Computed values

Task: estimate the DFT (r2SCAN) result for an ordered alloy formed by replacing 1 out of every 4 As atoms with Sb in GaAs (gallium arsenide) [F-43m] (Ga4As3Sb (P-43m), uncharged cell, pure shear stress on (111) along [11-2], other stresses zero).
Answer: separation of the gallium–arsenic neighbours most extended by the load when sheared to 0% strain 2.481 Å, separation of the gallium–arsenic neighbours most extended by the load when sheared to 1.4% strain 2.485 Å, separation of the gallium–arsenic neighbours most extended by the load when sheared to 3.5% strain 2.490 Å, separation of the gallium–arsenic neighbours most extended by the load when sheared to 7% strain 2.500 Å, separation of the gallium–arsenic neighbours most extended by the load when sheared to 10.5% strain 2.509 Å and separation of the gallium–arsenic neighbours most extended by the load when sheared to 14% strain 2.518 Å